Crystal, System, Theory, Remark, Result
amorphous Ga-Zn mixed oxide with a molar Ga-to-Zn ratio of 5:1, "Ga atom (bonded to 4 O at 1.85 to 1.87 Å), melt-quench model no. 5, without defects", r2SCAN with semicore states, such values missed their lab check; a learned potential made the glass, quadrupole coupling C_Q of ⁷¹Ga -18.9 MHz
amorphous Ga-Zn mixed oxide with a molar Ga-to-Zn ratio of 2:1, "Ga atom (bonded to 4 O; 3.99 Å from the defect) at interstitial H (charge -1; as H on metal; nearest metals Ga at 1.6 Å, Zn at 1.8 Å, Ga at 3.0 Å, Ga at 3.1 Å and Ga at 3.2 Å)", LAK on r2SCAN geometries, such values missed their lab check; a learned potential made the glass; usually not the lowest form at this charge; includes a lasting rearrangement of the glass, quadrupole coupling C_Q of ⁷¹Ga -19.1 MHz
amorphous In-Ga mixed oxide with a molar In-to-Ga ratio of 1:2, "Ga atom (bonded to 4 O; 2.79 Å from the defect) at an O vacancy holding one H (charge +1; as H on metal; the missing O was bonded to 3 Ga; nearest metals Ga at 1.6 Å, Ga at 2.8 Å, Ga at 2.9 Å, In at 3.1 Å and Ga at 3.5 Å)", LAK on r2SCAN geometries, such values missed their lab check; a learned potential made the glass, quadrupole coupling C_Q of ⁷¹Ga 13.2 MHz
amorphous In-Ga oxide (In:Ga = 1:5), "Ga atom (bonded to 5 O; 3.76 Å from the defect) at interstitial H (charge -1; as H on metal; nearest metals Ga at 1.7 Å, Ga at 1.8 Å, Ga at 2.7 Å, Ga at 3.2 Å and Ga at 3.2 Å)", LAK on r2SCAN geometries, such values missed their lab check; a learned potential made the glass; usually not the lowest form at this charge, quadrupole coupling C_Q of ⁷¹Ga 10.6 MHz
amorphous In-Ga-Zn oxide (In:Ga:Zn = 3:2:1), "Ga atom (bonded to 5 O; to 6 O without the defect; 2.39 Å from the defect) at an O vacancy with one H 2.3 Å away (charge -1; as H on metal; the missing O was bonded to 2 In and 2 Ga; the metals nearest to the vacant site are In at 1.8 Å, Ga at 2.2 Å, In at 2.4 Å, Ga at 2.4 Å and In at 2.8 Å)", HSE06 on r2SCAN geometries, "such values missed their lab check; a learned potential made the glass; metals trap two of the electrons, and in HSE06 such forms are almost never as stable as charge +1", quadrupole coupling C_Q of ⁷¹Ga -7.3 MHz
amorphous In-Ga mixed oxide with a molar In-to-Ga ratio of 1:1, "Ga atom (bonded to 4 O at 1.82 to 1.86 Å), melt-quench model no. 7, without defects", r2SCAN with semicore states, such values missed their lab check; a learned potential made the glass, quadrupole coupling C_Q of ⁷¹Ga -12.9 MHz
"In-Ga-Zn oxide (amorphous, 1:4:1 metal atomic ratio)", "Ga atom (bonded to 5 O; 3.86 Å from the defect) at an O vacancy holding one H (charge +1; as H on metal; the missing O was bonded to 1 In and 3 Ga; nearest metals Ga at 1.9 Å, Ga at 2.1 Å, Ga at 2.5 Å, In at 2.5 Å and Ga at 3.2 Å)", DFT (r2SCAN), such values missed their lab check; a learned potential made the glass, quadrupole coupling C_Q of ⁷¹Ga -17.9 MHz; field-gradient asymmetry η 0.47
"In-Ga-Zn oxide (amorphous, 2:3:1 metal atomic ratio)", "Ga atom (bonded to 4 O at 1.84 to 1.94 Å), melt-quench model no. 4, without defects", LAK on r2SCAN geometries, such values missed their lab check; a learned potential made the glass, quadrupole coupling C_Q of ⁷¹Ga 16.2 MHz
amorphous In-Ga-Zn oxide (In:Ga:Zn = 1:3:2), "Ga atom (bonded to 5 O at 1.86 to 2.02 Å), defect-free, quenched sample 6", r2SCAN with semicore states, such values missed their lab check; a learned potential made the glass, quadrupole coupling C_Q of ⁷¹Ga -8.7 MHz
amorphous In-Ga-Zn oxide (In:Ga:Zn = 1:2:1), "Ga atom (bonded to 5 O at 1.84 to 1.94 Å), defect-free, quenched sample 6", LAK on r2SCAN geometries, such values missed their lab check; a learned potential made the glass, quadrupole coupling C_Q of ⁷¹Ga 8.1 MHz
amorphous Ga-Zn mixed oxide with a molar Ga-to-Zn ratio of 1:1, "Ga atom (bonded to 5 O; 3.34 Å from the defect) at an O vacancy holding one H (charge +1; as H on metal; the missing O was bonded to 2 Ga and 1 Zn; nearest metals Ga at 1.6 Å, Ga at 2.0 Å, Zn at 2.5 Å, Zn at 3.1 Å and Zn at 3.3 Å)", DFT (r2SCAN), such values missed their lab check; a learned potential made the glass, quadrupole coupling C_Q of ⁷¹Ga -22.3 MHz; field-gradient asymmetry η 0.47
amorphous Ga2O3 (a-Ga2O3), "Ga atom (bonded to 5 O; to 6 O without the defect; 2.29 Å from the defect) at an O vacancy with one H 2.6 Å away (charge -1; as H on metal; the missing O was bonded to 4 Ga; the metals nearest to the vacant site are Ga at 1.5 Å, Ga at 1.8 Å, Ga at 2.3 Å, Ga at 2.3 Å and Ga at 3.3 Å)", LAK on r2SCAN geometries, such values missed their lab check; a learned potential made the glass; metals trap two of the electrons, quadrupole coupling C_Q of ⁷¹Ga -18.7 MHz